compound & space group & system & theory & remark & result \\
\hline
NaSrLaBr$_{6}$ & #143 & neutral Na$_\text{i}$, periodic cell with 27 atoms & r2SCAN meta-GGA & - & total spin magnetic moment of the cell 1 Bohr magnetons; largest local spin magnetic moment μ$_{spin}$ 0.289 Bohr magnetons \\
WAl5 & P6322 & Nb substituting for Al (site 3 of 3), 1 in 30 & TM & - & near-Fermi-level density of states (DOS, window half-width ≈ 0.4 eV) 0.263 states/eV per atom \\
Ca$_{2}$PF(010) slab & #59 & 4.2 Å thick film & r2SCAN meta-GGA & - & calculated bandgap energy 0.74 eV \\
HfZrS2Te2 & - & neutral Hf-on-Te antisite (next to 1 Hf and 2 Zr) in a sheet, 36-atom cell, from the pure elements & r2SCAN meta-GGA & - & defect formation energy 4.45 eV \\
YMn3Ga4O12 & Im-3 & - & r2SCAN meta-GGA & not the ground state & B$_{0}$ 221 GPa \\
Cd$_{2}$GeSiP$_{4}$ & #82 & Se$_\text{P}$, 1-in-20 replacement & r2SCAN+D3(BJ) & doubtful: it includes the strain energy of another functional's geometry & substitutional energy 0.60 eV \\
ferroelectric RbH$_{2}$PO$_{4}$ & - & S$_\text{O}$ (next to 1 H and 1 P), 1-in-16 replacement & DFT (PBEsol) & - & substitutional energy 3.16 eV \\
Ca$_{2}$Ni$_{4}$CuGe$_{3}$ & #115 & neutral Ni$_\text{Ge}$ (4-fold site), 30 atoms per supercell, pure elements as reference & DFT-LDA & doubtful: it includes the strain energy of another functional's geometry & defect formation energy 1.72 eV \\
In$_{4}$Te$_{2}$SeS & #160 & Bi$_\text{Te}$ (site 1 of 2), 1-in-8 replacement & optPBE-vdW & - & substitutional energy 1.31 eV \\
Cs$_{2}$PuCl$_{6}$ & #164 & Se$_\text{Cl}$, 1-in-18 replacement & HSE06 hybrid DFT & doubtful & calculated maximum bandgap in the neighbourhood of the Fermi energy 1.700 eV; calculated ε(lowest unoccupied) − ε(highest occupied) 1.700 eV; total spin magnetic moment of the cell 11 Bohr magnetons; largest local spin magnetic moment μ$_{spin}$ 4.285 Bohr magnetons \\
Sc$_{6}$Ga$_{2}$O & #225 & - & SevenNet-0 (machine-learned potential) & - & v$_{L}$ (polycrystal) 5.980 km s⁻¹; transverse sound velocity v$_{t}$ of the polycrystalline aggregate 2.594 km s⁻¹; Debye temperature derived from elastic moduli 330.4 K \\
Mg$_{2}$Au$_{9}$Ag & #123 & Cd$_\text{Mg}$, 1-in-4 replacement & r2SCAN+rVV10 & - & near-Fermi-level density of states (DOS, window half-width ≈ 0.4 eV) 0.272 states/eV per atom \\